DFT results

* sixfold-coordinated site on the α-AlF$_3$ (01$\bar{1}$2) surface, reaction Al* + 3 F* + 2 pyridine(g) → Al vacancy + AlF3(py)2(g) (py = pyridine) at a top Al atom (originally bonded to 6 F), 1.92 nm² slab cell: ωB97M-V//r2SCAN+rVV10 (remark: not checked against measurements) overall reaction energy per removed atom 2.75 eV
* an N vacancy with added H near the interface of SiO2 on the polar faces of GaN, 3.9 Å into the GaN from interface 1, the Ga face, (0001), of GaN against SiO2: HSE (remark: one site in one model; the passivant doesn't stay bonded at the defect) spin-only total magnetic moment of the supercell, charge state +2 0.00 μ_B, IAO partial charge on H (charge state +2) -0.17 e
* baddeleyite (zirconium(IV) oxide), $\mathrm{Cl_{O}}$-$\mathrm{Y_{Zr}}$, charge -1, spin 1/2, on the O site with 3 Zr at a mean 2.09 Å, about C1 symmetry, nucleus: Zr with 6 O at 2.09 to 2.29 Å and 1 Cl at 2.46 Å, with the most spin: PBEsol on HSE06 geometries (remark: not checked against measurements) quadrupolar coupling constant of ⁹¹Zr -25.7 MHz
* 4H-carborundum, $\mathrm{S_{C}}$-$\mathrm{Ti_{Si}}$, 4H polytype, charge +1, spin 1/2, on the quasi-cubic site of C and the quasi-cubic site of Si, about Cs symmetry, nucleus: C with 3 Si at 1.83 to 1.84 Å and 1 Ti at 2.04 Å, 2.04 Å from the atom with the most spin, mean of 2 alike: DD-PBE0 on HSE06 geometries (remark: not fully relaxed) carbon-13 contact hyperfine coupling -7.75 MHz, dipolar ¹³C hyperfine coupling constant T (A∥ = a$_{iso}$ + 2T) 2.50 MHz, integrated spin magnetization in the atom's Voronoi volume 0.028 electrons
* amorphous In-Ga-Zn oxide (In:Ga:Zn = 1:3:2), O atom (neighbours Ga at 1.84 Å (which has 4 O), Zn at 1.90 Å (4 O), Zn at 1.91 Å (4 O); 3.25 Å from the defect) at an O vacancy (charge 0; the missing O was bonded to 2 In and 1 Ga; nearest metals In at 1.3 Å, In at 1.8 Å, Ga at 2.9 Å, Zn at 3.3 Å and Zn at 3.5 Å): r²SCAN (remark: not checked against measurements; a learned potential made the glass; with the core hole its sign may differ) O 1s binding energy shift in the initial-state approximation, relative to the O mean in the pristine film -0.03 eV, initial-state ΔBE(O 1s) vs. the same atom without the defect -0.49 eV
* vacuum-separated Hf$_{0.5}$Zr$_{0.5}$O$_2$ (001) slab containing 6 cation planes and constructed from the non-centrosymmetric orthorhombic structure (space group Pca2_1), P ∥ c, Hf/Zr layer-ordered, 1×2 supercell, passivated by 2 OH⁻ on the +P face and 2 H⁺ on the −P face, 1 Zn_Hf + 1 V_O per 53 Å², dopants in the top cation layer of the −P face: r2SCAN+rVV10 (remark: this method missed its lab check; includes a lasting rearrangement of the host; the doped film is only metastable with the dopants in the middle; includes a rearrangement of a face with the dopants in the middle) Zn dopant segregation energy from the center of the film (negative favors segregation) -1.381 eV per Zn
* common salt (Fm$\bar{3}$m, #225), under [100] uniaxial tensile stress: r²SCAN (remark: past the first instability in r2SCAN) length of the most stretched Na–Cl bond at 14.4% tensile strain 3.201 Å, length of the most stretched Na–Cl bond at 15% tensile strain 3.218 Å, length of the most stretched Na–Cl bond at 15.6% tensile strain 3.236 Å, length of the most stretched Na–Cl bond at 16.2% tensile strain 3.253 Å, length of the most stretched Na–Cl bond at 17.5% tensile strain 3.288 Å, length of the most stretched Na–Cl bond at 20% tensile strain 3.358 Å
* short-circuited Mo(110)/Pca2_1-ZrO$_2$(001)/Mo(110) heterostructure, 8 cation planes thick, bcc Mo strained to fit the film, abrupt single-domain model, polarization counted from cubic fluorite, polarized from bottom to top, with one O moved from the film's outermost layer into the electrode at the top interface, one per 80 Å², neutral cell: r2SCAN+rVV10 (remark: this method missed its lab check) reaction energy for oxygen transfer from the film into the electrode 2.42 eV
* clean NiSi(010) (Pnma setting, b the shortest axis), N atom (in C8H24N4Ta; bonded to 2 C and Ta, and to Ni of the surface) of reacted Ta(NMe2)5 (split into C8H24N4Ta (on Ni and Si) and C2H6N (on Ni and Si)), at a coverage of 0.44/nm²: r2SCAN ΔSCF on r2SCAN+rVV10 geometries (remark: its lab check passed, but had no case like this; the thin slab distorts; the surface is metastable, as it has a lower form; other products may be lower) N 1s core-level binding energy (CLBE, Fermi-level reference, aligned to one measured peak) 399.26 eV
* wurtzite AlN (P63mc), Li on Al's site next to S on N's site, charge +1, spin 1, about Cs symmetry, nucleus: N with 4 Al at 1.87 to 1.90 Å, 2.91 Å from the atom with the most spin, mean of 2 alike: r2SCAN on HSE06 geometries e²Qq/h (¹⁴N) 0.07 MHz, integrated spin magnetization in the atom's Voronoi volume 0.036 electrons
* a-Si$_2$N$_2$O whose surface holds 1.7 NH$_2$, 3.4 OH and 3.4 NH per nm², surface O atom (bonded to H and Si, and to Ga of the adsorbate; donating an H bond to N; 0.9 Å below the adsorbate-free surface's top heavy atom) beside intact adsorbed GaMe3, at a coverage of 0.85/nm²: r2SCAN+rVV10 (remark: one small patch, and a learned potential made the glass; the surface is metastable, as it has a lower form) d(O–H) 0.98 Å, d(O–Si) 1.67 Å, O–Ga(ads) bond length 2.16 Å, H···A contact length of the donated hydrogen bond (A = N) 2.10 Å
* RuCp2 adsorbed on GaN(0001), with three F for every four top Ga atoms, adsorbed without dissociation, 0.95/nm²: r2SCAN+rVV10 (remark: not checked against measurements; the slab has an unscreened polarization field; a bond of the surface opens) electronic adsorption energy ΔE$_{ads}$, exothermic negative -1.59 eV